Sc2AuSi2 in C2/m by r2SCAN => density of states at the Fermi energy 0.52 per eV per atom
rhombohedral Co₆Fe in R3̄, #148 by r2SCAN => density of states at the Fermi energy 0.86 per eV per atom
hexagonal CoDy₆Te₂ in P6̄2m, #189 by r2SCAN+rVV10 => density of states at the Fermi energy 0.80 per eV per atom
orthorhombic Ni₂Fe in Cmcm, #63 by r2SCAN => density of states at the Fermi energy 0.60 per eV per atom
orthorhombic GaPt₂Mg₆ in Immm, #71 by r2SCAN => density of states at the Fermi energy 0.41 per eV per atom
tetragonal Ni₂CoV in P4/mmm, #123 by r2SCAN => density of states at the Fermi energy 0.60 per eV per atom
tetragonal Ni₅TiGe in P4/mmm, #123 by r2SCAN => density of states at the Fermi energy 0.20 per eV per atom
hexagonal Y₄InC₂Bi in P6̄m2, #187 by r2SCAN => density of states at the Fermi energy 0.25 per eV per atom
rhombohedral MnCr₃Ta₂ in R3̄m, #166 by r2SCAN => density of states at the Fermi energy 0.81 per eV per atom
trigonal Bi₃Au₈Sr in P3m1, #156 by r2SCAN => density of states at the Fermi energy 0.21 per eV per atom
tetragonal Au₄Cs₆H in P4/mnc, #128 by r2SCAN => density of states at the Fermi energy 0.52 per eV per atom
tetragonal Pt₂AgF₁₁ in I4/mcm, #140 by r2SCAN => density of states at the Fermi energy 0.68 per eV per atom